| formula | space group | system | theory | remark | result |
|---|---|---|---|---|---|
| (11-20) RbGaSbH surface | P3m1 | 4.4 Å slab | hybrid DFT (HSE06) | - | distance between the film's outermost nuclei 4.321 Å; shortest distance between two atoms 1.606 Å |
| Sc5AsSe4 | Immm | (100) surface, 3.8 Å film | DFT (PBEsol) | doubtful: the cell's symmetry or starting geometry may have kept it from a lower structure | distance between the film's outermost nuclei 2.434 Å |
| (100) Rb2ZnAsH surface | P2_1/m | 13.4 Å slab | hybrid DFT (HSE06) | - | distance between the film's outermost nuclei 10.86 Å; shortest distance between two atoms 1.709 Å |
| (110) PdCu4Zn5 surface | P4/mmm | 4.2 Å slab | DFT (r2SCAN) | doubtful: the cells may differ in a second way, such as a distortion that only some of them made, so their differences needn't come from the stated change | distance between the film's outermost nuclei 2.485 Å |
| Sr2RuH6 | Fm-3m | (110) surface, 8.0 Å film | hybrid DFT (HSE06) | - | distance between the film's outermost nuclei 7.536 Å; shortest distance between two atoms 1.713 Å |
| (100) KCO2H surface | Cmcm | 8.8 Å slab | DFT (r2SCAN) | - | distance between the film's outermost nuclei 7.964 Å; shortest distance between two atoms 1.109 Å |
| (11-20) Cs2NaMnH6 surface | P-3m1 | 12.4 Å slab | hybrid DFT (HSE06) | - | distance between the film's outermost nuclei 11.36 Å; shortest distance between two atoms 1.654 Å |
| RbMgAgTe2 | I-4m2 | (100) surface, 13.4 Å film | hybrid DFT (HSE06) | doubtful: the cells may differ in a second way, such as a distortion that only some of them made, so their differences needn't come from the stated change | distance between the film's outermost nuclei 15.83 Å |